DFT results

hybrid DFT (HSE06) gives Cd3HgTl4Cl4 in I-42m a calculated band gap of 0.0 eV.
MN12-SX gives Zr2CuHg in P4/mmm a calculated band gap of 0.0 eV.